Ta3TeSe5 (space group Cm) was studied in MACE-MPA-0 (machine-learned potential) (remark: doubtful: it includes the strain energy of another functional's geometry), where its formation energy referenced to the C2/m phases of TaTe2 and TaSe2 equals 2.640 meV/atom.